LaSi₃ [Pmmn]; HSE06; lowest optical phonon at the zone centre (negative if imaginary) 72.31 cm⁻¹
Se [Cmcm]; BEEF-vdW; highest zone-centre vibration of the computed cell 372.7 cm⁻¹
Al5NP4 [R3m]; PBEsol; formation energy -0.55 eV per atom
SrLaAg₂Si₂ [P3̄m1]; HSE06 (remark: without LO-TO splitting); highest zone-center phonon 270 cm⁻¹
Y2Pt3PdSi2 [P3m1]; r2SCAN; density 10.62 g/cm³; mean distance to the nearest neighbour 2.637 Å; lattice constant a 4.237 Å; lattice constant c 9.311 Å; mean distance from the Si site to its 6 nearest neighbours 2.548 Å
SrBiBS₄ [C2/m]; HSE06; calculated band gap 2.56 eV
Ti₂CuPdAl₂ [C2/m], in the unit cell of Zr₂CuPdAl₂; PBEsol; lowest optical phonon at the zone centre (negative if imaginary) 68.20 cm⁻¹
theta-aluminum oxide [C2/m], uniaxial strain ε = +1.6% along [100]; DD-PBE0; calculated smallest direct gap 8.217 eV; vs observed: unstrained Al2O3 (α, R-3c): band gap = 8.8 eV (direct)
ordered Mg₀.₅Cd₀.₅Te [P4̄m2], (001) in-plane biaxial strain of -1.2%; SG4; calculated smallest direct gap 1.468 eV
CdInAsS [R3m], uniaxial strain ε = +1.5% along [0001]; r2SCAN; calculated smallest direct gap 0.438 eV
BaGeF₄ [Amm2]; SG4; formation energy -2.88 eV per atom
SrP2O6 [C2/m]; r2SCAN+D3(BJ)-ATM; calculated smallest direct gap 5.741 eV
Li₂HfI₆ [R3̄]; HSE06+D3; volume 34.9 Å³ per atom
Sr₃Ca₅N₄Se [Cm]; PBEsol; bulk modulus 47 GPa
Sr6Ag3AlSn2 [C2], +2% uniaxial strain along [001]; MS1; density of states within about 0.4 eV of the Fermi level 0.713 states/eV per atom
ordered Sn₀.₇₅Ge₀.₂₅O₂ [R3̄]; rigid-ion Morse (force field); volume 10.5 Å³ per atom
LiCdPTe4 [I-4]; PBEsol; elastic Debye temperature 116.0 K
Ti₂GeO [R3m]; PBEsol; volume 12.5 Å³ per atom
Ti₆As [P3̄1m]; r2SCAN+rVV10 (remark: doubtful: it includes the strain energy of another functional's geometry); formation energy -0.12 eV per atom
Be₃ZnSe₄ [P4̄3m], at a pressure of 8 GPa; GFN1-xTB (tight binding); volume 17.1 Å³ per atom
VNi₂ [I4/mmm]; HSE06; calculated band gap 0.00 eV
Pb3MgS2Se2 [R-3m]; r2SCAN (remark: without LO-TO splitting); highest zone-center phonon 250 cm⁻¹
Sn2WMoS8 [P3m1]; r2SCAN+rVV10; lowest optical phonon at the zone centre (negative if imaginary) -35.19 cm⁻¹
TiClI₃ [P6₃mc], at a pressure of 6 GPa; r2SCANh; calculated smallest direct gap 2.027 eV